- monoclinic YBiO₃ (space group #15), substitutional zinc on the bismuth site, 1/8 substitution: PBEsol substitution energy 1.46 eV
- TiCu3S4 (space group P-43m), Se substituting for S, 1 in 16: MACE-MPA-0 (machine-learned potential) substitution energy 0.18 eV
- monoclinic La₂Ni₂Ga (space group #15), substitutional indium on the gallium site, 1/6 substitution: r2SCAN+SOC (remark: doubtful: it includes the strain energy of another functional's geometry) substitution energy 0.26 eV
- Hf3Ta4C7 (space group P-1), Sc substituting for Hf (site 2 of 2), 1 in 6: r²SCAN (remark: doubtful) substitution energy 0.08 eV
- hexagonal ordered ScTe₀.₅Se₀.₅ (space group #194), substitutional sulfur on the tellurium site, 1/8 substitution: HSE06 substitution energy -0.78 eV
- orthorhombic La₂Cu₄AlSn₃ (space group #21), substitutional gallium on the tin site (4-fold site), 1/9 substitution: MACE-MPA-0 (machine-learned potential) substitution energy -0.01 eV
- hexagonal Th₅Pb₄ (space group #193), substitutional bismuth on the lead site (8-fold site), 1/16 substitution: r²SCAN substitution energy -0.54 eV
- tetragonal Au₆Ag (space group #123), substitutional nickel on the silver site, 1/4 substitution: LDA (remark: doubtful: it includes the strain energy of another functional's geometry) substitution energy 0.43 eV
- rhombohedral BaBiO₃, substitutional strontium on the barium site, 1/6 substitution: HSE06 substitution energy 0.19 eV
- monoclinic Ca₃Zn₄ (space group #12), substitutional lithium on the zinc site (8-fold site), 1/20 substitution: PET-OMat-S (machine-learned potential) substitution energy 0.49 eV
- Y4InS2 (space group P21/m), Ga substituting for In, 1 in 4: LDA (remark: doubtful: it includes the strain energy of another functional's geometry) substitution energy -0.12 eV
- luzonite Cu₃AsS₄, substitutional gallium on the copper site (site 1 of 2), 1/12 substitution: vdW-DF2 (remark: doubtful: it includes the strain energy of another functional's geometry) substitution energy -1.19 eV